Formula; Symmetry; Case; Method; Remark; Result
Ba2CuNSe; P4/mmm; (201) surface; DFT (r2SCAN); -; E_vac − E_VBM 2.1 eV
CeO4Th; R-3m; -; hybrid DFT (HSE06); -; magnetic moment 0.0 μB per atom
delafossite CuScO2; R-3m; temperature: 300; DFT (PBEsol); -; "largest principal value of the PBEsol BTE lattice thermal conductivity tensor at 300 K 15.06 W/(m·K); κ_l,avg (300 K, isotopically pure, BTE, PBEsol) 13.74 W/(m·K); four-phonon scattering fraction for heat-carrying phonons at 300 K (BTE, PBEsol) 24.7 %; MFP above which phonons contribute half of κ_L at 300 K from the Boltzmann transport equation with PBEsol 25.6 nm; κ_lat (a axis, 300 K, PBEsol BTE) 12.90 W/(m·K); lattice thermal conductivity along the b axis at 300 K from the Boltzmann transport equation with PBEsol 12.90 W/(m·K)"
Tm2BeB3C2; Pmc21; -; r2SCAN, quasi-harmonic to first order; -; "average linear CTE at 300 K (r2SCAN) 6.5 ppm/°C; r2SCAN Grüneisen parameter γ at 300 K 1.29; thermal pressure coefficient αK_T at 300 K calculated with r²SCAN 3.24 MPa/K; coefficient of thermal expansion α_a in the a direction at 300 K calculated with r2SCAN 11.8 ppm/°C; coefficient of thermal expansion α_b in the b direction at 300 K calculated with r2SCAN 2.2 ppm/°C; r²SCAN linear thermal expansion coefficient α_c at 300 K 5.7 ppm/°C"
S3SbSc; Pna21; gap: HSE06, wavelength: 1310, height: 262; MPB, on r2SCAN with the gap of HSE06; -; minimum center-to-center spacing of two waveguides at a wavelength of 1310 nm 1014 nm
Al2N3Sc; Cmc21; -; DFT (r2SCAN); -; "ion-clamped dielectric constant 5.02; minimum optical phonon frequency at q = 0 217 1/cm; highest phonon frequency at Γ with the non-analytical term correction 867 1/cm; mean wavenumber of the polar vibrational modes 429 1/cm"
B6Re2Ru; Cmcm; -; DFT (r2SCAN); -; bulk elastic modulus 341 GPa
Bi3LuO6; R-3; (10-10) surface plane; DFT (r2SCAN); perhaps lowered by a distortion; surface energy γ 0.4 J m⁻²
Al5RhRuSi; P-6m2; -; DFT (r2SCAN); -; calculated band gap 0.0 eV
Mg4VO5; R-3m; (11-20) surface; r2SCAN+U; -; surface energy γ 2.4 J m⁻²
Cd2NbO6Ta; Ima2; -; DFT (r2SCAN); -; volume 15 Å³/atom
Hg2MoO4; P21/c; -; hybrid DFT (HSE06); -; magnetic moment 0.0 μB per atom
Ba2Hf5O18Ra4Ti; P-3m1; -; DFT (r2SCAN); -; E_f -3.5 eV per atom
O5Tm2Zr; C2/m; -; r2SCAN0; 4f levels left out; calculated band gap 6.9 eV
HgI2O6; Pca21; -; r2SCAN+rVV10; -; E_f -0.4 eV per atom
ordered Ga0.6Al1.4Se3; Cc; -; r2SCAN with the gap of HSE06, with independent particles; -; "Im(ñ) of the film at 193 nm 1.84; film refractive index at 193 nm 2.66"
Al6Ga5Nb3O24Zn; Cm; -; DFT (r2SCAN); -; E_f -2.7 eV per atom
KSc2Te4; P2/m; (001) surface; DFT (r2SCAN); -; workfunction 2.9 eV
Cu2ZnGeTe4; Pc; temperature: 300; derived from AMSET without the carriers' screening of phonons (r2SCAN's bands fitted to HSE06's, with spin-orbit coupling), and from the phonons' Boltzmann equation (r2SCAN); -; dimensionless figure of merit at 600 K, optimized over hole concentration, with the phonon thermal conductivity scaled from 300 K 0.44
Be7HgTe10Zn2; C2; -; hybrid DFT (HSE06); -; calculated band gap 2.4 eV
FeNi8; C2/m; -; phonons alone in PBEsol, with the spins held in order, at 300 K; -; "electron mean free path due to electron-phonon scattering at 300 K 72.6 nm; ρ_ph(300 K) 1.95 uOhm cm"
CuMoO6Ta; P21; -; DFT (r2SCAN); -; bulk elastic modulus 141 GPa
SSe3Y4; R-3m; -; r2SCAN with the coupling to phonons; -; Sommerfeld coefficient γ (r2SCAN, SOC-corrected where applicable) 10.91 mJ/(mol K²)
Ca3Mg2Hg3; P63/mcm; -; r2SCAN, for the best-conducting or the mean polarisation; -; lowest plasmon energy for the electric field along the most conductive direction or averaged over directions 10.09 eV